YSc5Rh3Pd3 in Imm2 by r²SCAN+D3(BJ) (remark: doubtful: it includes the strain energy of another functional's geometry) → mixing enthalpy with respect to Fm-3m Sc₂RhPd and Fm-3m Y₂RhPd 17.17 meV per atom